Computed values

[HSE06] HgBeCl3 [P-1]: computed band-gap energy = 3.93 eV
[HSE06] Pb3IBrF4 [I4mm]: computed band-gap energy = 3.45 eV
[HSE06] Cs2RbLuF6 [Fm-3m]: computed band-gap energy = 8.20 eV
[r2SCAN] Ni2RuAl2 [I4/mmm]: computed band-gap energy = 0.00 eV